First-principles data

stepped silicon (001)-(2×1) surface, rebonded SB edge structure, all other surface sites capped by H, reaction GaCl3(g) → GaCl2* + Cl* (dissociative adsorption) at the two atoms of the upper terrace's last dimer (bare Si and bare Si), surface cell area 4.73 nm² by rev-vdW-DF2//r2SCAN+rVV10 (remark: not checked against measurements) → precursor-state adsorption energy before reaction (negative = bound) -1.58 eV, reaction energy with the separated reactants as the zero of energy, to the product -2.60 eV
low-cristobalite SiO$_2$(101) with 4.9 single silanol groups per square nanometre, reaction O-H* + PO(OMe)3 → O-PO(OMe)2* + MeOH (first ligand exchange), surface cell area 1.63 nm² by HSE06-D3(BJ)//r2SCAN+rVV10 (remark: not checked against measurements) → precursor-state adsorption energy before reaction (negative = bound) -1.23 eV, net reaction energy including product desorption, from separated reactants to separated products -0.76 eV, energy of the separated products relative to the separated reactants, at the best site found -0.85 eV, ΔE$_{rxn}$ from the separated reactants to the adsorbed products, prior to desorption -1.15 eV, energy required to desorb the gaseous product 0.39 eV